{"compound": "Pca2₁ Hf0.5Zr0.5O2 with 6.25% Si on the cation sites", "system": "(001)-oriented film at -3% epitaxial strain, biaxial, one Hf15Zr15Si2O64 special quasirandom structure, uniform switching through the Pbcm phase, oxygen ions passing through the cation planes", "method": "GGA-PBEsol", "remark": "the same calculation in r2SCAN+rVV10 missed its lab check; real films switch at far lower fields", "E_c,int from the path's maximum slope, forward direction [MV/cm]": 24.0, "intrinsic E_c from the steepest slope of the path (backward) [MV/cm]": 18.7}
{"compound": "indium-doped wurtzite AlN (33.3% of cation sites)", "system": "(0001)-oriented film at +2% epitaxial strain, biaxial, one Al32In16N48 special quasirandom structure, uniform switching through the hexagonal layered (h-BN-type) phase", "method": "DFT-LDA", "remark": "the same calculation in r2SCAN+rVV10 missed its lab check; real films switch at far lower fields", "E_c,int from the path's maximum slope, forward direction [MV/cm]": 31.2, "intrinsic E_c from the steepest slope of the path (backward) [MV/cm]": 31.6}